Simulation summary

Task: estimate the a learned potential (on structures that it relaxed and DFT didn't) result for NaSnP in P63mc, hexagonal (ion: Na, by: vacancy, directions: 1).
Answer: sodium vacancy migration energy Em (machine-learning interatomic potential) 0.56 eV